Calculated properties

RhAl0.233Zn0.767 [Pm-3m], chemically disordered alloy
functional: r²SCAN
average Rh–Al bond length: 2.57 Å
average Rh–Zn bond length: 2.59 Å

4H-SiC [P6_3mc], C-site Pb, Wyck. 2b, frac. coords. 1/3 2/3 0.44
functional: DD-RSH-CAM
(2+/3+) triple donor level above the valence band: 0.44 eV
(2+/3+) triple donor level below the conduction band: 2.92 eV
(+/2+) double donor level above the valence band: 0.78 eV
(+/2+) double donor level below the conduction band: 2.57 eV
(0/+) donor level above the valence band: 1.26 eV
(0/+) donor level below the conduction band: 2.10 eV

Al1 Ba3 O5 [I4/mcm], (1 1 0)-oriented surface, outermost layer a half layer of O, subsurface Ba and, on the other side, outermost layer a half layer of O, subsurface Ba2Al2O4
functional: r²SCAN
mean surface excess energy per unit area: 0.71 J m-2
azimuthally averaged mean surface stress (tensile > 0): 0.0 N/m

bcc Ta, dilute Zr dopant
functional: r²SCAN
remark: it replaces Ta
ΔH_sol (elemental solute reference): 0.61 eV
enthalpy of solution at saturation: 0.61 eV
solute-induced volume change: 4.1 Å³ per solute atom
vacancy–solute binding energy at the most strongly binding neighbor site: 0.54 eV

Al2 Ca2 O5 [Fmmm], Ca-site Li
functional: r²SCAN with HSE06 band edges
remark: further charges may be stable
E_ZPL (electron capture, initial charge 0): 4.10 eV
lattice relaxation energy for electron capture by the 0 charge state: 1.07 eV
mean phonon energy ħω for electron capture at q = 0: 71 meV
lower-bound estimate of the Huang–Rhys parameter S for electron trapping in charge state 0: 15.1
classical energy barrier to non-radiative electron capture by the defect in charge state 0: 2.15 eV
free-to-bound emission peak (radiative electron capture, initial q = 0): 3.03 eV

Ca1 La2 Se4 [I-42d], (1 0 0)-oriented surface, outermost layer a half layer of Se, subsurface 2 Ca, from the bulk band edges
functional: HSE06
VBM depth below vacuum: 5.17 eV

Zr(PO4)F [C2/c], Ta on Zr's site, in the growth that favours it most
functional: r²SCAN with HSE06 band edges
defect formation energy at the valence band maximum (q = +1): -2.78 eV
defect formation energy at the valence band maximum (q = 0): 1.78 eV
defect formation energy at the valence band maximum (q = -1): 7.47 eV

ZnMnCl4 [P2/m]
functional: r²SCAN+U+rVV10
E_exf: 12.7 meV Å⁻²
per-atom exfoliation energy: 48 meV atom⁻¹
monolayer ionization potential: 7.35 eV
monolayer electron affinity: 3.27 eV

chalcopyrite Ga2AsP [I-42d], O on As's site
functional: r²SCAN with HSE06 band edges
luminescence band width at room temperature for capture of an electron by the defect with charge 0: 0.38 eV

CuIn2PS2 [I-4m2], (001) surface, ending in half a plane of Cu over S, from the bulk band edges
functional: r²SCAN
CBM depth below vacuum: 4.85 eV

Sc5 Se6 [C2/m], (1 0 -1)-oriented surface, outermost layer Sc5 Se6, subsurface Sc5 Se6
functional: r²SCAN
directionally averaged tensile surface stress: 1.4 N/m

LaSc3(BO3)4 [C2/c], (001) surface, ending in 2 O over Sc, from the bulk band edges
functional: r²SCAN
CBM depth below vacuum: 2.12 eV

CrB-type VB [Cmcm], (110) surface, ending in V over B
functional: r²SCAN
E_vac − E_F: 2.99 eV

Al1 Ga1 In1 Sb3 [Imm2], Sb-site C, on the 2b lattice site at 0, 0.5, 0.59
functional: DD-RSH-CAM
(-/0) acceptor level above the valence band: 0.02 eV
(-/0) acceptor level below the conduction band: 1.02 eV

LaRuSn3 [Pm-3n], neutral Ru vacancy, Ru-rich
functional: r²SCAN
unrelaxed formation energy E_f: 1.53 eV
Δμ_tot: 0.0 μB

Ge1 Pd1 S2 Se1 [C2/m], Ge-site Sb
functional: DD-RSH-CAM
(0/+) donor level above the valence band: 1.61 eV
(0/+) donor level below the conduction band: 0.87 eV
(-/0) acceptor level above the valence band: 1.97 eV
(-/0) acceptor level below the conduction band: 0.51 eV